Crystal; System; Method; Remark; Result
the reaction Mo(CO)* → Mo* + CO* on Mo/Si-terminated tetragonal MoSi2(110); -; rev-vdW-DF2; this method puts whole depositions too far uphill; reaction energy relative to isolated adsorbed species, without coadsorbate interactions -0.06 eV
amorphous phase of HfSiO4; reaction Si-O + CH3OH → Si-OCH3 + H-O of one molecule with one Si-O bond, at a representative 1.66 Å Si–O bond, with the attacked Si coordinated by 4 O, and the leaving O by 1 Si and 2 Hf at 100° and 101° to that bond; transition-state theory on r2SCAN+rVV10; "not checked against measurements; a learned potential made the glass; other bonds change too; may be several orders of magnitude too high; the search is unsure in glasses with a metal; the highest of 2 saddles; includes the molecule's move from another atom, where it may react more easily; a higher saddle may lie on the way; no tunnelling or back reaction"; log10 of the first-order rate constant in s⁻¹ at 25 °C for a molecule adjacent to the bond -21.1